Relaxed structures from a DFT study of the Ga vacancy at the P core of the Lomer edge dislocation in GaP (F-43m)

They can include metastable forms and reference structures, such as a clean host or a free molecule. Learned potentials proposed many of the starting structures, and made any amorphous part.

The defect in the dipole's cell (Ga279P280, charge +1, net moment 0.5 μB), relaxed in r2SCAN:
559
Lattice="19.1433 -19.3605 -1.9294 19.1434 19.3605 1.9258 0 0 15.4207" pbc="T T T"
P 29.352 -4.727 -0.099
Ga 19.178 -17.296 -0.002
P 17.381 -15.851 0.001
P 21.193 -15.916 -0.005
Ga 19.672 -11.769 -0.005
Ga 23.505 -11.805 -0.004
Ga 15.917 -11.675 -0.005
Ga 12.15 -11.514 -0.003
P 25.494 -10.462 -0.003
P 21.602 -10.387 -0.005
P 10.209 -10.255 -0.001
P 14.08 -10.261 -0.004
P 17.825 -10.337 -0.007
Ga 8.283 -6.419 0.002
Ga 12.124 -6.419 -0.004
Ga 15.884 -6.311 -0.009
Ga 19.608 -6.221 -0.005
Ga 23.477 -6.198 -0.008
Ga 27.415 -6.123 -0.01
Ga 31.289 -6.123 -0.007
P 10.206 -5.166 0
P 6.45 -5.025 0.007
P 13.96 -5.023 -0.007
P 17.663 -4.836 -0.006
P 21.472 -4.825 -0.007
P 25.363 -4.767 -0.025
P 33.341 -4.768 -0.023
Ga 8.986 -1.198 0.003
Ga 11.413 -1.2 -0.002
Ga 5.332 -0.783 0.003
Ga 15.077 -0.784 -0.002
Ga 1.479 -0.706 0.001
Ga 18.935 -0.707 -0.002
Ga 22.82 -0.661 -0.008
Ga 35.885 -0.66 -0.009
Ga 29.355 -3.26 1.799
P 18.784 -18.643 1.923
Ga 21.407 -14.551 1.924
Ga 17.595 -14.503 1.928
P 23.413 -13.204 1.923
P 19.552 -13.134 1.924
P 15.836 -12.996 1.923
Ga 10.207 -8.968 1.926
Ga 14.078 -8.971 1.923
Ga 17.838 -8.999 1.92
Ga 21.616 -8.994 1.921
Ga 25.493 -9.027 1.926
Ga 29.352 -9.029 1.925
P 8.271 -7.705 1.93
P 12.145 -7.705 1.924
P 15.954 -7.624 1.92
P 19.697 -7.59 1.922
P 23.538 -7.611 1.92
P 27.413 -7.578 1.923
Ga 10.197 -3.891 1.927
Ga 6.562 -3.718 1.935
Ga 13.84 -3.716 1.919
Ga 17.471 -3.48 1.921
Ga 21.3 -3.45 1.918
Ga 25.247 -3.379 1.902
Ga 33.458 -3.379 1.904
P 8.445 -2.435 1.93
P 11.958 -2.437 1.928
P 4.913 -2.122 1.928
P 15.496 -2.121 1.925
P 19.286 -2.058 1.923
P 23.149 -2.029 1.917
P 35.553 -2.028 1.917
P 27.15 -1.921 1.883
P 31.556 -1.921 1.883
Ga 7.872 1.839 1.928
Ga 12.533 1.835 1.93
Ga 3.898 2.019 1.927
Ga 16.513 2.016 1.93
Ga 20.38 2.062 1.928
Ga 24.155 2.128 1.928
Ga 34.55 2.13 1.925
Ga 27.705 2.553 1.904
Ga 31.001 2.554 1.904
P 10.206 2.987 1.928
P 6 3.329 1.925
P 14.412 3.323 1.932
P 18.365 3.44 1.932
P 22.18 3.507 1.935
P 25.762 3.766 1.926
P 32.943 3.767 1.923
P 29.352 4.111 1.923
Ga 8.274 7.422 1.928
Ga 12.141 7.422 1.93
Ga 16.052 7.552 1.932
Ga 19.886 7.588 1.933
Ga 23.643 7.684 1.929
Ga 27.411 7.845 1.925
P 10.208 8.879 1.928
P 14.065 8.897 1.93
P 17.956 8.969 1.931
P 21.734 9.02 1.932
P 25.481 9.098 1.929
Ga 23.67 13.046 1.934
Ga 19.95 13.138 1.93
Ga 16.084 13.162 1.925
P 18.087 14.534 1.925
P 21.894 14.522 1.929
P 21.185 -15.92 3.849
Ga 19.673 -11.767 3.849
P 21.603 -10.385 3.849
P 17.825 -10.337 3.848
Ga 15.886 -6.309 3.846
Ga 19.611 -6.22 3.849
Ga 23.471 -6.206 3.847
Ga 27.394 -6.128 3.84
Ga 31.311 -6.128 3.841
P 13.961 -5.022 3.848
P 17.667 -4.836 3.85
P 21.479 -4.824 3.849
P 25.366 -4.769 3.845
P 33.338 -4.77 3.846
P 29.352 -4.653 3.815
Ga 22.848 -0.675 3.847
Ga 35.857 -0.674 3.846
Ga 26.803 -0.603 3.828
Ga 31.904 -0.602 3.828
P 24.663 0.789 3.848
P 34.042 0.791 3.845
P 28.232 1.288 3.846
P 30.473 1.288 3.847
Ga 33.042 5.083 3.849
Ga 29.353 5.351 3.849
Ga 18.259 15.911 3.85
Ga 19.167 -17.302 3.852
P 17.363 -15.865 3.85
Ga 23.504 -11.805 3.851
Ga 15.916 -11.674 3.851
Ga 12.149 -11.514 3.853
P 25.495 -10.46 3.854
P 10.209 -10.254 3.854
P 14.079 -10.261 3.851
Ga 8.282 -6.418 3.857
Ga 12.125 -6.418 3.851
P 10.206 -5.166 3.855
P 6.449 -5.025 3.862
Ga 8.987 -1.195 3.858
Ga 11.413 -1.197 3.853
Ga 5.322 -0.785 3.857
Ga 15.086 -0.785 3.852
Ga 1.462 -0.71 3.855
Ga 18.952 -0.711 3.852
P 7.426 0.514 3.853
P 12.984 0.509 3.857
P 3.517 0.671 3.853
P 16.895 0.668 3.856
P 20.775 0.717 3.854
Ga 10.207 4.462 3.857
Ga 6.161 4.718 3.853
Ga 14.25 4.714 3.859
Ga 18.149 4.806 3.86
Ga 21.965 4.855 3.861
Ga 25.663 5.081 3.852
P 8.251 5.969 3.855
P 12.164 5.968 3.857
P 16.144 6.151 3.86
P 20.007 6.222 3.862
P 23.725 6.363 3.857
P 27.422 6.569 3.854
P 31.283 6.569 3.851
Ga 14.067 10.333 3.859
Ga 17.942 10.363 3.857
Ga 21.719 10.359 3.86
Ga 25.479 10.388 3.856
P 16.021 11.748 3.853
P 23.604 11.733 3.861
P 12.148 11.782 3.854
P 19.861 11.767 3.858
Ga 22.083 15.879 3.856
P 20.271 17.302 3.852
P 18.784 -18.643 5.781
Ga 21.406 -14.552 5.775
Ga 17.595 -14.503 5.773
P 23.412 -13.206 5.776
P 19.551 -13.135 5.773
P 15.835 -12.996 5.777
Ga 10.207 -8.968 5.782
Ga 14.079 -8.971 5.778
Ga 17.839 -8.997 5.775
Ga 21.617 -8.995 5.777
Ga 25.497 -9.02 5.778
Ga 29.352 -9.029 5.78
P 8.271 -7.705 5.785
P 12.145 -7.704 5.779
P 15.955 -7.623 5.774
P 19.7 -7.589 5.777
P 23.54 -7.609 5.778
P 27.423 -7.56 5.779
Ga 10.197 -3.891 5.782
Ga 6.561 -3.717 5.79
Ga 13.842 -3.715 5.774
Ga 17.475 -3.48 5.778
Ga 21.303 -3.452 5.779
Ga 25.243 -3.382 5.78
Ga 33.462 -3.382 5.781
Ga 29.354 -3.244 5.78
P 8.445 -2.435 5.784
P 11.958 -2.437 5.782
P 4.91 -2.123 5.784
P 15.499 -2.123 5.78
P 19.291 -2.059 5.78
P 23.155 -2.03 5.78
P 35.548 -2.03 5.78
P 27.161 -1.93 5.78
P 31.544 -1.93 5.78
Ga 7.869 1.836 5.782
Ga 12.537 1.833 5.784
Ga 3.891 2.016 5.781
Ga 16.52 2.013 5.784
Ga 20.391 2.056 5.782
Ga 24.182 2.106 5.782
Ga 34.523 2.108 5.778
Ga 27.704 2.557 5.78
Ga 31.001 2.558 5.78
P 10.206 2.984 5.782
P 5.995 3.327 5.779
P 14.416 3.321 5.786
P 18.373 3.436 5.786
P 22.197 3.493 5.784
P 25.763 3.766 5.781
P 32.941 3.767 5.778
P 29.352 4.112 5.78
Ga 8.274 7.421 5.782
Ga 12.142 7.421 5.784
Ga 16.053 7.552 5.787
Ga 19.885 7.59 5.787
Ga 23.644 7.684 5.784
Ga 27.412 7.846 5.781
P 10.208 8.88 5.783
P 14.064 8.898 5.787
P 17.955 8.971 5.786
P 21.734 9.02 5.787
P 25.482 9.099 5.784
Ga 23.668 13.048 5.788
Ga 19.947 13.139 5.784
Ga 16.09 13.153 5.78
P 18.08 14.536 5.781
P 21.89 14.522 5.784
Ga 19.178 -17.297 7.706
P 17.38 -15.851 7.7
P 21.192 -15.917 7.703
Ga 19.672 -11.769 7.701
Ga 23.504 -11.805 7.702
Ga 15.917 -11.675 7.705
Ga 12.15 -11.514 7.708
P 25.495 -10.461 7.702
P 21.602 -10.387 7.703
P 10.209 -10.255 7.709
P 14.08 -10.261 7.705
P 17.825 -10.337 7.702
Ga 8.283 -6.418 7.712
Ga 12.125 -6.418 7.706
Ga 15.886 -6.309 7.701
Ga 19.611 -6.221 7.705
Ga 23.471 -6.207 7.71
Ga 27.394 -6.128 7.719
Ga 31.311 -6.128 7.72
P 10.206 -5.166 7.71
P 6.449 -5.025 7.716
P 13.962 -5.023 7.703
P 17.667 -4.836 7.706
P 21.479 -4.824 7.709
P 25.366 -4.769 7.714
P 33.338 -4.77 7.715
P 29.352 -4.653 7.745
Ga 8.987 -1.195 7.712
Ga 11.413 -1.197 7.708
Ga 5.322 -0.785 7.712
Ga 15.086 -0.786 7.707
Ga 1.462 -0.711 7.712
Ga 18.952 -0.711 7.709
Ga 22.848 -0.675 7.714
Ga 35.857 -0.674 7.713
Ga 26.803 -0.603 7.732
Ga 31.904 -0.602 7.732
P 7.426 0.514 7.708
P 12.984 0.509 7.712
P 3.517 0.67 7.708
P 16.896 0.667 7.712
P 20.775 0.717 7.711
P 24.663 0.789 7.715
P 34.041 0.791 7.712
P 28.232 1.287 7.713
P 30.473 1.288 7.713
Ga 10.207 4.46 7.709
Ga 6.161 4.716 7.706
Ga 14.25 4.713 7.712
Ga 18.15 4.805 7.712
Ga 21.965 4.855 7.707
Ga 25.663 5.081 7.711
Ga 33.042 5.083 7.708
Ga 29.353 5.351 7.71
P 8.251 5.968 7.708
P 12.164 5.967 7.71
P 16.145 6.149 7.713
P 20.007 6.221 7.712
P 23.726 6.363 7.711
P 27.422 6.569 7.708
P 31.282 6.569 7.706
Ga 14.063 10.339 7.711
Ga 17.942 10.363 7.713
Ga 21.718 10.36 7.715
Ga 25.478 10.389 7.711
P 16.019 11.75 7.711
P 23.602 11.734 7.715
P 12.137 11.8 7.71
P 19.858 11.769 7.713
Ga 18.256 15.908 7.71
Ga 22.079 15.879 7.712
P 20.265 17.301 7.709
P 18.806 -18.635 9.634
Ga 17.598 -14.5 9.631
Ga 21.41 -14.55 9.631
P 23.415 -13.203 9.63
P 19.554 -13.133 9.63
P 15.837 -12.995 9.633
Ga 10.207 -8.969 9.636
Ga 14.079 -8.972 9.632
Ga 17.838 -8.999 9.629
Ga 21.616 -8.996 9.632
Ga 25.493 -9.028 9.631
Ga 29.352 -9.029 9.635
P 8.271 -7.706 9.639
P 12.145 -7.705 9.634
P 15.954 -7.624 9.629
P 19.697 -7.591 9.632
P 23.538 -7.612 9.636
P 27.412 -7.579 9.635
Ga 10.197 -3.892 9.636
Ga 6.563 -3.718 9.645
Ga 13.841 -3.716 9.629
Ga 17.471 -3.48 9.633
Ga 21.3 -3.45 9.639
P 8.445 -2.435 9.638
P 11.958 -2.437 9.636
P 4.913 -2.122 9.64
P 15.497 -2.122 9.636
P 19.286 -2.058 9.638
P 23.149 -2.029 9.643
P 35.554 -2.029 9.643
Ga 7.872 1.838 9.635
Ga 12.533 1.834 9.637
Ga 3.897 2.018 9.635
Ga 16.514 2.015 9.637
Ga 20.38 2.061 9.636
Ga 24.155 2.128 9.635
Ga 34.549 2.13 9.631
P 10.206 2.986 9.636
P 5.999 3.328 9.633
P 14.412 3.322 9.64
P 18.365 3.439 9.64
P 22.18 3.507 9.633
P 25.762 3.765 9.637
P 32.942 3.766 9.633
P 29.352 4.11 9.637
Ga 8.274 7.421 9.634
Ga 12.142 7.42 9.636
Ga 16.053 7.552 9.638
Ga 19.886 7.588 9.64
Ga 23.642 7.684 9.638
Ga 27.411 7.845 9.636
P 10.208 8.88 9.636
P 14.064 8.898 9.635
P 17.956 8.969 9.64
P 21.733 9.02 9.641
P 25.481 9.098 9.638
Ga 23.668 13.048 9.643
Ga 19.947 13.138 9.641
Ga 16.09 13.153 9.642
P 18.08 14.536 9.641
P 21.89 14.522 9.64
Ga 25.247 -3.38 9.656
Ga 33.459 -3.379 9.658
P 27.149 -1.922 9.677
P 31.556 -1.921 9.677
Ga 27.705 2.553 9.656
Ga 31.001 2.554 9.656
Ga 29.354 -3.262 9.762
Ga 19.183 -17.294 11.562
P 21.197 -15.914 11.559
P 17.384 -15.849 11.561
Ga 19.672 -11.768 11.559
Ga 23.505 -11.805 11.559
Ga 15.917 -11.675 11.56
Ga 12.15 -11.515 11.563
P 25.494 -10.462 11.56
P 21.603 -10.387 11.56
P 10.209 -10.256 11.564
P 14.08 -10.261 11.56
P 17.825 -10.337 11.558
Ga 8.283 -6.42 11.566
Ga 12.124 -6.419 11.561
Ga 15.884 -6.311 11.556
Ga 19.608 -6.222 11.56
Ga 23.477 -6.198 11.565
Ga 27.417 -6.123 11.567
Ga 31.289 -6.123 11.57
P 10.206 -5.166 11.564
P 6.45 -5.026 11.571
P 13.96 -5.023 11.558
P 17.663 -4.837 11.561
P 21.472 -4.825 11.565
P 25.363 -4.768 11.583
P 33.341 -4.768 11.585
Ga 8.987 -1.198 11.567
Ga 11.413 -1.2 11.562
Ga 5.332 -0.783 11.566
Ga 15.077 -0.784 11.562
Ga 1.479 -0.706 11.566
Ga 18.935 -0.707 11.562
Ga 22.82 -0.662 11.569
Ga 35.884 -0.661 11.568
Ga 26.711 -0.59 11.634
Ga 31.996 -0.589 11.634
P 7.432 0.517 11.563
P 12.978 0.511 11.567
P 3.529 0.674 11.563
P 16.884 0.671 11.566
P 20.753 0.724 11.565
P 24.614 0.824 11.555
P 34.09 0.825 11.553
P 28.227 1.265 11.568
P 30.478 1.265 11.569
Ga 10.207 4.462 11.563
Ga 6.163 4.718 11.561
Ga 14.248 4.714 11.567
Ga 18.146 4.807 11.567
Ga 21.961 4.858 11.565
Ga 25.66 5.08 11.566
Ga 33.044 5.081 11.562
Ga 29.353 5.353 11.564
P 8.251 5.97 11.563
P 12.163 5.969 11.565
P 16.142 6.152 11.567
P 20.004 6.223 11.568
P 23.724 6.363 11.566
P 27.42 6.568 11.563
P 31.284 6.569 11.561
Ga 14.067 10.332 11.564
Ga 17.943 10.362 11.568
Ga 21.719 10.358 11.569
Ga 25.478 10.387 11.566
P 16.022 11.747 11.57
P 23.603 11.733 11.569
P 12.148 11.782 11.567
P 19.86 11.767 11.567
Ga 18.26 15.911 11.571
Ga 22.083 15.879 11.568
P 20.271 17.302 11.566
P 29.352 -4.726 11.661
P 18.806 -18.635 13.491
Ga 17.598 -14.5 13.49
Ga 21.41 -14.549 13.488
P 23.415 -13.203 13.488
P 19.554 -13.133 13.488
P 15.837 -12.995 13.488
Ga 10.207 -8.969 13.491
Ga 14.079 -8.972 13.488
Ga 17.838 -8.999 13.485
Ga 21.617 -8.995 13.488
Ga 25.496 -9.026 13.489
Ga 29.352 -9.027 13.491
P 8.271 -7.705 13.495
P 12.145 -7.705 13.489
P 15.954 -7.624 13.485
P 19.697 -7.591 13.488
P 23.538 -7.613 13.489
P 27.41 -7.583 13.489
Ga 10.197 -3.893 13.492
Ga 6.568 -3.721 13.5
Ga 13.835 -3.718 13.484
Ga 17.453 -3.481 13.488
Ga 21.262 -3.446 13.489
Ga 25.213 -3.303 13.489
Ga 33.492 -3.302 13.491
P 8.447 -2.435 13.494
P 11.955 -2.437 13.492
P 4.925 -2.12 13.495
P 15.485 -2.12 13.491
P 19.259 -2.055 13.491
P 23.09 -2.024 13.491
P 35.613 -2.024 13.49
P 27.078 -1.913 13.49
P 31.626 -1.913 13.491
Ga 7.875 1.839 13.492
Ga 12.531 1.836 13.494
Ga 3.901 2.02 13.491
Ga 16.51 2.017 13.494
Ga 20.376 2.065 13.493
Ga 24.151 2.131 13.492
Ga 34.554 2.133 13.489
Ga 27.709 2.552 13.49
Ga 30.997 2.553 13.49
P 10.206 2.989 13.493
P 6.002 3.33 13.489
P 14.41 3.324 13.496
P 18.361 3.442 13.496
P 22.176 3.509 13.495
P 25.763 3.764 13.492
P 32.942 3.765 13.489
P 29.352 4.113 13.49
Ga 8.274 7.422 13.491
Ga 12.141 7.422 13.492
Ga 16.052 7.552 13.495
Ga 19.885 7.589 13.497
Ga 23.642 7.684 13.494
Ga 27.411 7.845 13.491
P 10.208 8.879 13.492
P 14.065 8.897 13.493
P 17.956 8.969 13.496
P 21.733 9.02 13.497
P 25.481 9.098 13.494
Ga 23.67 13.046 13.498
Ga 19.95 13.137 13.495
Ga 16.084 13.162 13.497
P 18.087 14.534 13.497
P 21.894 14.522 13.495
Ga 26.711 -0.59 15.346
Ga 31.997 -0.589 15.346
P 7.432 0.517 15.419
P 12.978 0.512 15.423
P 3.53 0.674 15.419
P 16.884 0.671 15.423
P 20.753 0.725 15.422
P 24.614 0.824 15.428
P 34.091 0.825 15.425
P 28.227 1.265 15.411
P 30.478 1.265 15.412
Ga 10.207 4.463 15.421
Ga 6.163 4.719 15.418
Ga 14.248 4.715 15.424
Ga 18.146 4.807 15.424
Ga 21.961 4.858 15.424
Ga 25.661 5.08 15.418
Ga 33.045 5.081 15.415
Ga 29.353 5.353 15.416
P 8.251 5.971 15.42
P 12.163 5.97 15.422
P 16.142 6.152 15.425
P 20.004 6.223 15.426
P 23.724 6.363 15.422
P 27.421 6.569 15.419
P 31.284 6.569 15.417
Ga 14.064 10.334 15.422
Ga 17.942 10.363 15.424
Ga 21.719 10.359 15.425
Ga 25.478 10.388 15.422
P 16.022 11.746 15.422
P 23.604 11.733 15.426
P 12.15 11.777 15.421
P 19.861 11.767 15.423
Ga 18.297 15.915 15.421
Ga 22.101 15.879 15.423
P 20.298 17.306 15.419
